We ran HSE06+rVV10 on r²SCAN+rVV10 geometries on Ti adatom on free-standing 1H-MoSe$_2$ monolayer with a MoSe_3 vacancy cut from the upper face, one Mo removed with three of its Se neighbours (remark: the same calculation in r2SCAN+rVV10 missed its lab check) and found that its binding strength at the deepest site, measured from the isolated atom (positive if bound) is 6.34 eV, its transition-state energy for penetration relative to the free atom is -5.71 eV, its energy relative to an adatom on the pristine sheet at its deepest site is -4.48 eV and its energy relative to an adatom on the pristine sheet at the transition state for passing through is -3.85 eV.
We ran r²SCAN+rVV10 on one Co atom on free-standing pristine hexagonal bilayer SiO2 (remark: this method missed its lab check) and found that its binding strength at the deepest site, measured from the isolated atom (positive if bound) is 0.42 eV, its transition-state energy for penetration relative to the free atom is -0.33 eV, its formation energy at the most stable site, referenced to bulk Co is 4.48 eV and its E$_f$ of the penetration transition state (μ_Co = bulk Co) is 4.56 eV.